Computed values

compound; space group; system; theory; remark; result; observed
Sc4As3(100) surface; I-43d; -; r2SCAN meta-GGA; -; specific surface energy 1.1 J/m²; -
La15Mo8SbO48; Cm; -; HSE06 hybrid DFT; -; "computed Eg (with SOC) 3.98 eV; crystal density 5.38 g/cc; E_compound − E_competing phases 70 meV atom⁻¹"; -
Ba3V2S8; R-3m; -; r2SCAN+rVV10; -; K0 45 GPa; -
LiNbN2; Pnma; -; r2SCAN+rVV10; -; total magnetic moment per atom 0.0 μ_B/atom; -
tetragonal BaWO4(001) surface; -; -; RPBE; -; RPBE ΔE_ads(*H) 1.61 eV; -
Ag7SeS3(021) surface; Cm; -; r2SCAN meta-GGA; perhaps lowered by a distortion; specific surface energy 0.3 J/m²; -
Y2Co(20-1) surface; C2/m; -; r2SCAN meta-GGA; -; molecular CH4 adsorption energy (DFT, r2SCAN) -0.07 eV; -
SrSn2O3; Pcca; Ti on Sn's site; the study of a defect in HSE06 (with r2SCAN+rVV10's lattice and size correction); -; "HSE06 donor ionization energy 0.54 eV; distance of the deepest charge transition level from the closer band edge, calculated with HSE06 0.54 eV"; -
CuGeSiP3; Cm; -; HSE06 hybrid DFT; -; total magnetic moment per atom 0.0 μ_B/atom; -
Pd5SnTe2; I4/mmm; -; r2SCAN meta-GGA; -; "crystal density 9.20 g/cc; E_compound − E_competing phases -1 meV atom⁻¹; cohesive energy 3.99 eV per atom; electronic DOS g(EF) 0.38 per eV per atom"; -
C14 YMg2; P63/mmc; (11-20) surface; r2SCAN meta-GGA; -; work function Φ 3.6 eV; -
Ge2AsS2; C2/m; -; r2SCAN+D4; -; total magnetic moment per atom 0.0 μ_B/atom; -
CuSbS3; Pnma; -; HSE06 hybrid DFT; -; computed VBM–CBM gap 0.0 eV; -
chalcopyrite CdSnP2; I-42d; -; HSE06 hybrid DFT; -; computed VBM–CBM gap 1.1 eV; band gap = 1.2 eV
Cu2SnBr6; P2_1/c; -; r2SCAN+rVV10; -; "crystal density 4.93 g/cc; E_compound − E_competing phases 33 meV atom⁻¹; cohesive energy 2.84 eV per atom"; -
VPt2Be; P4/mmm; -; r2SCAN meta-GGA; -; K0 223 GPa; -
monoclinic Fe4Al13(001) surface; -; -; r2SCAN meta-GGA; on the first side of (001), next to Al; CO2 dissociated-state energy with the fragments next to each other (r2SCAN meta-GGA) -1.99 eV; -
Mg5Al2; Ibam; (021) surface; r2SCAN meta-GGA; -; specific surface energy 0.8 J/m²; -
Ta2Rh5Ga; Pbam; -; r2SCAN meta-GGA; -; "G 118 GPa; tensile modulus 307 GPa"; -
Cu2InBSe4; I-4; -; r2SCAN meta-GGA; -; total magnetic moment per atom 0.0 μ_B/atom; -
Zr3C2; R-3m; -; r2SCAN, for its lowest face; -; "γs 1.35 J/m²; WF 3.58 eV"; -
Ti2Ta2C3; R-3m; -; r2SCAN meta-GGA; -; total magnetic moment per atom 0.0 μ_B/atom; -
HoPtIn; P-62m; -; DFT (PBEsol); -; K0 115 GPa; -
Ni2BiTe; P-6m2; -; DFT (PBEsol); -; "G 42 GPa; tensile modulus 113 GPa"; -